Computed values

Y5AlN6 (space group Cmmm) | HSE06 | calculated band gap 1.3 eV
potassium yttrium tetrafluoride (KYF4) (space group P4/mmm) | r2SCAN | lowest optical phonon at the zone centre (negative if imaginary) 135.2 cm⁻¹ | mean lattice thermal conductivity at 300 K 5.582 W/(m K) | lattice thermal conductivity across the c axis at 300 K 6.762 W/(m K) | lattice thermal conductivity along the c axis at 300 K 3.223 W/(m K) | mean lattice thermal conductivity at 300 K with a single isotope of each element 5.590 W/(m K)
CsRbLi2Se2 (space group P4mm) | PBE0 | calculated band gap 3.9 eV
CsIF (space group I4/mmm) | r2SCAN | energy of formation -2.0 eV/atom
Ta2CrFe (space group Fm-3m) | r2SCAN | lowest optical phonon at the zone centre (negative if imaginary) 174.2 cm⁻¹
HfPdAl2 (space group P4/mmm) | N12 (remark: without LO-TO splitting) | top optical phonon 369 cm-1
Nb3W (space group Pm-3n), +3.38% shear strain between [001] and [110] | r2SCAN | mean distance to the nearest neighbour 2.675 Å | shortest distance from Nb to its first shell of neighbours 2.610 Å | longest distance from Nb to its first shell of neighbours 3.233 Å
bismuth orthoniobate (BiNbO4) (space group Cm) | HSE06 | calculated band gap 3.9 eV; vs lab value: BiNbO4 (phase not stated): band gap 2.6 eV